DFT results

* trigonal SrGa2Si2 (P-3m1): PET-OMat-S (machine-learned potential) average volume per atom 23.1 A^3/atom
* W2SnS4Se2, neutral tin-on-selenium antisite (SnSe) (8-fold site) in a sheet, 27-atom simulation cell, with respect to the elemental phases: LAK (remark: doubtful: it includes the strain energy of another functional's geometry) formation enthalpy 1.96 eV
* cubic TiRuRhAl (F-43m), silicon-for-aluminum substitution (SiAl), 1-in-8 replacement: r2SCAN+SOC average DOS within approximately ±0.4 eV of the Fermi level 0.350 states/eV per atom
* monoclinic Ca2La2Ir (P2/m): DFT (LDA) average DOS within approximately ±0.4 eV of the Fermi level 0.971 states/eV per atom
* Sr2SbSnAs (P-1): DFT-HSE06 calculated largest E_g near the Fermi energy 0.731 eV, calculated ε(lowest unoccupied) − ε(highest occupied) 0.731 eV
* L12 Pt3Al, chromium-for-aluminum substitution (CrAl), 1-in-8 replacement: PBEsol+DMFT highest long-lived on-site d-electron moment in the paramagnetic (PM) phase 3.675 μ_B, largest instantaneous d-shell moment m_inst 3.877 μ_B
* orthorhombic FrAuSe (100) surface (Cmcm), slab thickness = 10.9 Å: DFT-HSE06 surface energy 0.13 J m-2
* KAg2 (P63/mmc), (10-10) surface, 14.9 Å film: r2SCAN+D3(BJ)-ATM work function 2.32 eV
* hexagonal Ta (P63/mmc): DFT-r2SCAN average DOS within approximately ±0.4 eV of the Fermi level 0.696 states/eV per atom
* monoclinic La2ScPdO6 (C2/m): PBEsol+DMFT highest long-lived on-site d-electron moment in the paramagnetic (PM) phase 0.743 μ_B, largest instantaneous d-shell moment m_inst 1.178 μ_B
* trigonal ordered Hf0.5Ti0.5SeTe (P3m1), arsenic-for-tellurium substitution (AsTe) (site 1 of 4), 1-in-12 replacement: r2SCAN+D3(BJ) average DOS within approximately ±0.4 eV of the Fermi level 0.319 states/eV per atom
* hexagonal MoTaS2Se2 (P-6m2), neutral sulfur vacancy (VS), periodic cell with 24 atoms: r2SCAN+D3(BJ) average DOS within approximately ±0.4 eV of the Fermi level 0.193 states/eV per atom